Computed values

* Sc4ZrZn (P4/mmm), (110) surface, 4.5 Å film: hybrid DFT (HSE06) computed E_g 0.00 eV
* cubic PtAg3 (#221), Au substitutional on Ag, substitution level 1/24: hybrid DFT (HSE06) electronic DOS in a window of about ±0.4 eV centered on the Fermi energy 0.233 states/eV per atom